When Au$_2$Ge$_2$Te$_5$ [P3m1, trigonal] (P3m1-type order, 14% pairs of dissimilar atoms) is calculated with DFT-PBEsol, the volume per atom is 25.2 Å3/atom.

When Mg$_5$S$_4$Se$_4$Zn$_3$ [Cm, monoclinic] (lattice parameters set to Cd$_5$Zn$_3$S$_4$Se$_4$ values) is calculated with HSE06+D3(BJ), the calculated smallest direct gap is 2.790 eV.

We ran DFT (LDA) on SnSi2 [I-4m2] (-2.25% biaxial strain in the (001) plane) and found that its volume per atom is 23.0 Å3/atom.

When AlGa$_2$N$_4$Sc [P$\bar{4}$2m, tetragonal] is calculated with DFT-PBEsol, the effective mass of electrons is 0.27 m₀.